{"compound": "monoclinic HfO2", "space_group": "P21/c", "system": "N on O's site next to interstitial H, charge 0, on the O site with 3 Hf at 2.04 to 2.14 Å", "method": "r²SCAN", "remark": "such values missed their lab check", "O 1s initial-state CLS (binding-energy scale, perfect-crystal reference) of one atom at a distance of 2.4 Å from the defect centre [eV]": -0.02, "initial-state O 1s core-level binding-energy shift relative to the perfect crystal (single atom 2.6 Å from the defect center, lower value of the 2 inequivalent sites at that distance) [eV]": -0.11, "initial-state ΔE_B(O 1s) w.r.t. perfect crystal (one atom at r = 2.6 Å from defect center, higher-valued of 2 site types at this r) [eV]": 0.00, "initial-state O 1s BE shift vs. the perfect crystal (avg. of 2 atoms, 2.7 Å from defect center) [eV]": -0.07, "O 1s initial-state CLS (binding-energy scale, perfect-crystal reference) of one atom at a distance of 2.9 Å from the defect centre [eV]": -0.01, "O 1s initial-state CLS (binding-energy scale, perfect-crystal reference) of one atom at a distance of 3.0 Å from the defect centre [eV]": 0.02}
{"compound": "amorphous InGaZnO4 with 6.9 OH per nm²", "system": "O atom (in C5H8InO3; bonded to H and In; accepting an H bond from O) of the adsorbed product of the step O-In(acac)2* + H2O → O-In(OH)(acac)* + Hacac (earlier: In(acac)3 binds at O-H and loses acac as Hacac), coverage 0.86 per nm²", "method": "HSE06 ΔSCF on r2SCAN+rVV10 geometries", "remark": "not checked against measurements; one small patch, and a learned potential made the glass; the surface is metastable, as it has a lower form; the product may have lower forms", "ΔBE(O 1s) vs. gas-phase H2O (reference O bonded to 2 H) [eV]": -3.98}
{"compound": "fourth intermediate in the aqueous cleavage of the Si-N bond of Si(OH)3-N(SiH3)2 (a cluster model of silicon nitride) by HF with H3PO4", "system": "3 further explicit waters, etchant at 1 mol/L, its parts already together, associative path; at this point: adduct", "method": "B3LYP-D4/C-PCM", "Si–N distance to the leaving group [angstrom]": 2.055, "new-bond length d(Si–F) [angstrom]": 1.684, "angle subtended at the central atom by the added group and the leaving group [degrees]": 176}
{"compound": "Si2 V1", "space_group": "P6_222", "system": "diffusion of interstitial hydrogen, highest saddle point along the three-dimensional migration path, H adjacent to 2 Si and 1 V", "method": "r²SCAN", "remark": "rough, from a coarse k-mesh", "relaxation volume [Å^3]": 3.9}
{"compound": "SiClI3_ads → SiClI2_ads + I_ads on silicon-terminated tetragonal MoSi2(112)", "method": "harmonic transition-state theory on optB88-vdW//rev-vdW-DF2", "remark": "the same calculation in rev-vdW-DF2 missed its lab check on barriers; the saddle is mainly another motion than the bond's breaking; further bonds break past the saddle", "log₁₀(k_−1/s⁻¹), reverse step, per site with θ = 1 for each reacting adsorbate, T = 300 °C": 9.5, "log10 of the probability of reaction per surface impingement from the gas at 300 °C": 0.0}
{"compound": "Hf1 O4 Zr1", "space_group": "Pc", "system": "aluminum–nitrogen defect pair (Al_Zr–N_O), atomically ordered alloy, global-minimum geometry for each charge state q", "method": "HSE06", "remark": "the supercell may bias an open shell's anisotropy; not checked against measurements", "formation energy change ΔE_form at the VBM for defect charge +1 and a -1.5% hydrostatic change in cell volume [meV]": 18, "formation energy change ΔE_form at the VBM for defect charge +1 and a +1.5% hydrostatic change in cell volume [meV]": -36, "formation energy at -2% (001) biaxial strain relative to the unstrained crystal, charge state +1, Fermi level at the valence band maximum [meV]": -37, "formation energy at +2% (001) biaxial strain relative to the unstrained crystal, charge state +1, Fermi level at the valence band maximum [meV]": -77, "strain-induced shift in formation energy for charge state q = +1 with E_F at the valence band maximum, uniaxial stress along [100], ε = -1% [meV]": -4, "strain-induced shift in formation energy for charge state q = +1 with E_F at the valence band maximum, uniaxial stress along [100], ε = +1% [meV]": -7}
{"compound": "Si–O scission in SiH3-OH by HF(aq)", "system": "3 additional explicit water molecules, 1 M etchant, associative mechanism", "method": "ωB97M-V/SMD//B3LYP-D4", "remark": "this method missed its lab check", "relative electronic energy of the pre-reactive complex (separated reactants set to zero) [kJ mol⁻¹]": -22.3, "electronic energy ΔE of transition state 1 (2 hydrogen transfers and Si–F bond formation) referenced to the free reactants [kJ mol⁻¹]": 3.8, "electronic energy ΔE of the first intermediate (an adduct) with the separated reactants as zero [kJ mol⁻¹]": 1.1, "electronic energy ΔE of the second TS (transfer of 2 H) measured from the separated reactants [kJ mol⁻¹]": 1.6, "ΔE_elec of INT2 (adduct) vs. separated reactants [kJ mol⁻¹]": -42.5, "ΔE_el(separated reactants → product complex) [kJ mol⁻¹]": -42.5}
{"compound": "reaction CH3C(O)O* + O* → CH2C(O)O* + OH* on the Ir(211) surface", "method": "harmonic transition-state theory on optB88-vdW//rev-vdW-DF2", "remark": "the same calculation in rev-vdW-DF2 missed its lab check on barriers", "200 °C forward rate constant per site at unit coverages, log10(k/s⁻¹)": -9.7, "300 °C forward rate constant per site at unit coverages, log10(k/s⁻¹)": -6.0, "400 °C forward rate constant per site at unit coverages, log10(k/s⁻¹)": -3.4, "log₁₀(k_−1/s⁻¹), reverse step, per site with θ = 1 for each reacting adsorbate, T = 300 °C": 0.4}
{"compound": "Si22C22O33H66 model of organosilicate glass (SiCOH) with a methyl-to-silicon ratio of 1", "system": "one HF molecule, saddle point at a single cell's diffusion bottleneck, whose center is 0.51 Å from the closest atom of the guest-free glass, closest contact d(H–O) = 1.57 Å", "method": "r2SCAN+rVV10", "remark": "the glass is a bond-switching model; a lower path may be missing", "maximum guest harmonic frequency in the frozen-host approximation [cm⁻¹]": 3350, "harmonic vibrational frequency of the guest's 2nd highest mode with the glass atoms frozen [cm⁻¹]": 840, "3rd highest harmonic normal-mode frequency of the gas species with the glass network fixed [cm⁻¹]": 740, "4th highest harmonic normal-mode frequency of the gas species with the glass network fixed [cm⁻¹]": 240, "5th highest harmonic normal-mode frequency of the gas species with the glass network fixed [cm⁻¹]": 130}
{"compound": "amorphous In-Ga-Zn oxide (In:Ga:Zn = 5:1:3)", "system": "In atom (with a share of the trapped electrons; neighbours O at 2.10, 2.23 and 2.26 Å; nearest metal Zn at 2.55 Å; 2.17 Å from the defect) at an O vacancy holding one H (charge -1; as H on metal; the missing O was bonded to 2 In, 1 Ga and 1 Zn; nearest metals Ga at 2.0 Å, In at 2.2 Å, In at 2.2 Å, Zn at 2.3 Å and In at 3.4 Å)", "method": "HSE06 on r2SCAN geometries", "remark": "such values missed their lab check, which had only other elements; a learned potential made the glass; it may ionize in a larger cell; metals trap two of the electrons, and in HSE06 such forms are almost never as stable as charge +1", "¹¹⁵In quadrupole coupling C_Q (eQV_zz/h) [MHz]": -443, "asymmetry parameter of the nuclear quadrupole interaction": 0.41}
{"compound": "gaseous Al(HCOO)(CH3)2", "method": "ωB97X-D3(BJ)", "μ_tot [D]": 1.08}
{"compound": "gaseous Zn(SH)⁺", "system": "singlet, cation of: (sulfanyl)zinc", "method": "ωB97X-D3(BJ)", "harmonic frequency ω_1 (of 3 modes, lowest first) [cm⁻¹]": 421, "harmonic frequency ω_2 (of 3 modes, lowest first) [cm⁻¹]": 738, "harmonic frequency ω_3 (of 3 modes, lowest first) [cm⁻¹]": 2707}
{"compound": "ZrSiO4", "space_group": "I41/amd", "system": "N on O's site, charge 0, spin 1/2, about Cs symmetry, nucleus: Zr with 7 O at 2.12 to 2.30 Å and 1 N at 2.19 Å, 2.19 Å from the atom with the most spin", "method": "HSE06", "remark": "the isotropic part lacks core polarization", "⁹¹Zr dipolar hyperfine term T (A∥ = a_iso + 2T) [MHz]": -1.03}
{"compound": "first transition state in the aqueous oxidation of the Si-C bond of SiF3-CH3 (a cluster model of a low-k organosilicate) by H2O2", "system": "3 further explicit waters, etchant at 1 mol/L, multistep oxidation; at this point: Si-O forms and H transfer", "method": "ωB97M-V/SMD//B3LYP-D4", "Wiberg bond index of the Si–C bond to the leaving group": 0.78, "charge of the central Si in Knizia's intrinsic atomic orbital scheme [e]": 1.92, "IAO partial charge of the leaving carbon atom [e]": -0.94, "Wiberg bond order (WBO) of the forming silicon–oxygen bond": 0.43}
{"compound": "amorphous In-Zn-O with In:Zn = 1:3", "system": "O atom (bonded to 2 In and 2 Zn; 2.91 Å from the defect) at an O vacancy holding one H (charge +1; as H on metal; the missing O was bonded to 2 In and 2 Zn; nearest metals Zn at 1.8 Å, Zn at 2.3 Å, In at 2.5 Å, In at 2.6 Å and Zn at 2.8 Å)", "method": "r²SCAN", "remark": "such values missed their lab check; a learned potential made the glass", "nuclear quadrupole coupling constant C_Q of ¹⁷O [MHz]": -3.60, "asymmetry parameter of the nuclear quadrupole interaction": 0.82}
{"compound": "star-C4 adsorbed on Ni/Si-terminated NiSi(111)", "system": "star-C4: three bare carbon atoms around a fourth", "method": "optB88-vdW//rev-vdW-DF2", "remark": "the same calculation in rev-vdW-DF2 missed its lab check; the surface itself rearranges", "formation energy referenced to gas-phase CH4 and H2 [eV]": 8.14}
{"compound": "CH2NH2* ⟶ CH2* + NH2* dissociation on the mixed Ru/Si-terminated (110) facet of RuSi (CsCl type)", "method": "r2SCAN+rVV10//rev-vdW-DF2", "remark": "not checked against measurements", "reaction energy at infinite separation of the adsorbed species [eV]": 0.23}
{"compound": "reaction Ti(CH3NCH2)(N(CH3)2)Cl2* → Ti(N(CH3)2)Cl2* + CH3NCH2* on Al-terminated γ-TiAl(110)", "method": "harmonic transition-state theory on optB88-vdW//rev-vdW-DF2", "remark": "the same calculation in rev-vdW-DF2 missed its lab check on barriers", "lg(k_fwd/s⁻¹) at 200 °C": 7.4, "lg(k_fwd/s⁻¹) at 300 °C": 8.5, "lg(k_fwd/s⁻¹) at 400 °C": 9.3, "log₁₀(k_−1/s⁻¹), reverse step, per site with θ = 1 for each reacting adsorbate, T = 300 °C": 8.6}
{"compound": "β-Si3N4", "system": "iridium substituting for silicon (Ir_Si), total magnetization (μB): 1 for q = -2, 0 for q = -3, metastable minimum for q = -2", "method": "HSE06", "remark": "the spin is unsure", "ΔQ in the one-dimensional configuration coordinate diagram (-2/-3) [amu^½ Å]": 5.10, "max. atomic displacement, -2/-3 [angstrom]": 0.76}
{"compound": "amorphous TiO2 with 4.1 OH per nm²", "system": "reaction O-H* + RuCp2 → O-Ru(C5H5)* + CpH (RuCp2 = bis(cyclopentadienyl)ruthenium), 1.46 nm² cell, gas at 10 Pa", "method": "transition-state theory on r2SCAN+rVV10", "remark": "this method missed its lab check on sticking probabilities; one patch of a glass that a learned potential made", "Arrhenius activation energy E_a with the adsorbed state as initial state, T = 250 °C [eV]": 1.57, "base-10 logarithm of the Arrhenius A factor for reaction from the adsorbed precursor state in s⁻¹ at 250 °C": 11.6, "log k (base 10, k in s⁻¹) for the surface reaction from the adsorbed state at 250 °C": -3.5, "log10 of the backward rate constant (s⁻¹) at 250 °C": 12.4, "log10 γ (γ = reaction probability per collision) at 250 °C": -10.9}
{"compound": "amorphous SiO2 with 4.1 OH/nm²", "system": "reaction O-H* + Ru(EtCp)2 → O-Ru(EtCp)* + EtCpH (Ru(EtCp)2 = bis(ethylcyclopentadienyl)ruthenium) at a full inhibitor layer of butyltrihydroxysilane (bound by Si(nBu)(OH)3 + H* → SiC4H11O2* + H2O; 2.8 per nm²), less one molecule per cell,, at a gas pressure of 10 Pa, in a 1.45 nm² simulation cell", "method": "transition-state theory on rev-vdW-DF2//r2SCAN+rVV10", "remark": "not checked against measurements; an unconfirmed saddle; one patch of a glass that a learned potential made; the slab has a lower form; with estimated vibrations", "Arrhenius activation energy E_a with the adsorbed state as initial state, T = 250 °C [eV]": 2.12, "log k (base 10, k in s⁻¹) for the surface reaction from the adsorbed state at 250 °C": -9.3, "log10 of the backward rate constant (s⁻¹) at 250 °C": 5.2, "log10 γ (γ = reaction probability per collision) at 250 °C": -19.3}
{"compound": "hydroxylated MgO(111) surface with 13.1 bridging OH groups per nm²", "system": "Si atom (in C3H9Si; bonded to 3 C, and to O of the surface) of the adsorbed product of the step O-H* + SiMe3(NMe2) → O-SiMe3* + HNMe2, surface concentration Γ = 1.09 nm⁻²", "method": "r2SCAN+rVV10", "remark": "the product may have lower forms", "bonded Si–C distance [angstrom]": 1.89, "r(Si_ads–O_surf) [angstrom]": 1.62, "height along the surface normal, measured from the adsorbate-free slab's topmost heavy atom [angstrom]": 1.9}
{"compound": "TaN(001)/m-HfO2(001)/TaN(001) MIM structure", "system": "model's 2 Hf atoms bonded to six O and one N in the monoclinic HfO2(001) in a stack", "method": "PBEsol on r2SCAN geometries", "remark": "atoms' shifts narrowly missed their lab check; one small model of the interface; the stack has a lower, rebuilt form; the shift's zero is unsure by a few tenths of an eV; the frozen core made Hf's shifts 21% too large in test molecules", "avg. initial-state Hf 4f CLS w.r.t. the average BE 3–5.5 Å from the metal in m-HfO2(001) [eV]": 0.22, "lowest Hf 4f binding-energy shift in the initial-state approximation, with respect to the average for atoms 3–5.5 Å from the metal in monoclinic HfO2(001) [eV]": 0.17, "maximum Hf 4f BE shift without core-hole screening, w.r.t. the mean for the region of m-HfO2(001) lying 3 to 5.5 Å from the metal [eV]": 0.26}
{"compound": "polar orthorhombic Hf0.75Zr0.25O2 (S.G. 29, Pca21), 4.69% O site vacancies, uncompensated", "system": "unstressed, one Hf24Zr8O61 special quasi-random structure, single-domain, long axis labelled 1, positive 3 along the polarization relative to the fluorite parent phase", "method": "PBEsol", "remark": "not checked against measurements", "piezoelectric constant e33 [C/m2]": -1.67, "piezoelectric constant e31 [C/m2]": -1.23, "piezoelectric constant e32 [C/m2]": -1.39, "piezoelectric constant e15 [C/m2]": -0.17, "piezoelectric constant e24 [C/m2]": 0.68}
{"compound": "CH3NC(CH2)NCH3(ads) → CH3NCNCH3(ads) + CH2(ads) on CoSi2(111) with Si termination", "method": "harmonic transition-state theory on r2SCAN+rVV10//rev-vdW-DF2", "remark": "the same calculation in rev-vdW-DF2 missed its lab check on barriers; no saddle, as the path falls straight to the products", "lg(k_fwd/s⁻¹) at 200 °C": 2.9, "lg(k_fwd/s⁻¹) at 300 °C": 5.0, "lg(k_fwd/s⁻¹) at 400 °C": 6.4, "log₁₀(k_−1/s⁻¹), reverse step, per site with θ = 1 for each reacting adsorbate, T = 300 °C": 2.6}
{"compound": "threefold-coordinated Ge atom bonded to two Ge and one O, close to the HfO2/Ge(001) interface", "system": "0.3 Å deep in Ge, interface 2, bottom Ge(001)/HfO2 interface", "method": "r²SCAN", "remark": "one site in one model; shallow levels aren't counted", "most stable charge state over the full Ge bandgap [e]": -1}
{"compound": "a-HfO2 between two Ti3AlC(001) contacts", "system": "Al atom (bonded to 8 Ti at 2.85 to 3.13 Å and 1 Hf at 3.30 Å; 1.7 Å from the defect's centre; in the electrode's outer plane) at an O vacancy (1.8 Å into the amorphous HfO2 from the electrode's outer plane) in a stack", "method": "r2SCAN ΔSCF", "remark": "atoms' shifts narrowly missed their lab check; one small model of the interface; the stack's own moments are left out; the frozen core made Al's shifts 12% off in test molecules", "ΔBE of Al 2p (reference: mean line inside the electrode, defect absent) [eV]": 0.29}
{"compound": "reaction RuCp(CO)* → Ru(CO)* + (Cp)* on Ru(10-11)", "method": "harmonic transition-state theory on rev-vdW-DF2", "remark": "this method missed its lab check on barriers; DFT didn't follow the whole path", "lg(k_fwd/s⁻¹) at 200 °C": 2.0, "lg(k_fwd/s⁻¹) at 300 °C": 3.9, "lg(k_fwd/s⁻¹) at 400 °C": 5.2, "log₁₀(k_−1/s⁻¹), reverse step, per site with θ = 1 for each reacting adsorbate, T = 300 °C": 1.7}
{"compound": "gaseous TaMeCl2", "system": "name: dichloro(methyl)tantalum", "method": "ωB97X-D3(BJ)", "remark": "a ground state's spin is unsure", "Ta–C distance [angstrom]": 2.141, "Ta–Cl interatomic distance (central atom to ligand) [angstrom]": 2.290, "narrowest C–Ta–Cl angle [degrees]": 107, "∠(C–Ta–Cl)_max [degrees]": 113, "∠Cl–Ta–Cl [degrees]": 140}
{"compound": "a-SiOCN containing 11 at.% H (Si40O40N18C10H14 cell)", "system": "one Ar atom, min.-energy site, 1 cell, d(center–nearest atom) = 2.83 Å in pristine glass, min. contact d(Ar···H) = 2.83 Å", "method": "r2SCAN on r2SCAN+rVV10 geometries", "remark": "not checked against measurements; the glass is a bond-switching model", "insertion energy (from the gas phase, negative when bound) [eV]": -0.09}
{"compound": "α-Al2O3", "space_group": "R-3c", "system": "As on Al's site, in its lowest form at each charge", "method": "r²SCAN", "remark": "not checked against measurements", "minimum principal component of the elastic dipole tensor for q = 0 (positive = expansive) [eV]": 11.9, "intermediate eigenvalue of the elastic dipole tensor in charge state 0 (positive for lattice expansion) [eV]": 16.7, "elastic dipole tensor, max. principal value (q = 0, > 0 for expansion) [eV]": 16.7}
{"compound": "perovskite-structured KNbO3", "system": "(001) film at +1% biaxial strain, space group Amm2", "method": "G0W0@PBEsol on r2SCAN+rVV10 geometries", "remark": "not checked against measurements", "calculated bandgap [eV]": 3.71}